Calculated properties

| crystal | space group | case | method | remark | result |
|---|---|---|---|---|---|
| CGaV2 | R3m | - | PET-OMat-S (machine-learned potential) | without LO-TO splitting | maximum zone-center phonon frequency (no LO-TO splitting) 692 1/cm |
| AgBrCO | Pmn2_1 | - | HSE06+D3 | - | lowest zone-center optical phonon frequency (negative if imaginary) 32.68 1/cm |
| LaPd4Pt | Cmmm | - | HSE | - | DOS within ~0.2 eV of EF 0.501 states/eV per atom |
| Mg2CdZn3O6 | P3m1 | -0.8% biaxial strain in the (10-10) plane | GGA-PBEsol | - | static dielectric constant 19 |
| NiPd8RuV2 | C2/m | under uniaxial strain of +1.6% in the [010] direction | PET-OMat-S (machine-learned potential) | without LO-TO splitting | maximum zone-center phonon frequency (no LO-TO splitting) 230 1/cm |
| Al4Ga2InP7 | Cm | - | HSE | - | ΔEf -0.6 eV per atom |
| SrTl | Pm-3m | at the lattice parameters of SrCd | LDA | - | DOS within ~0.2 eV of EF 0.552 states/eV per atom; average electron speed at the Fermi level 7.558 10⁵ m/s |
| Hf2Ir | I4/mmm | - | r²SCAN | - | lowest zone-center optical phonon frequency (negative if imaginary) 112.7 1/cm; phonon-limited basal-plane resistivity at 300 K 18.86 μΩ·cm; 300 K lattice-scattering resistivity along c 17.76 μΩ·cm; electron mean free path at 300 K 9.299 nm |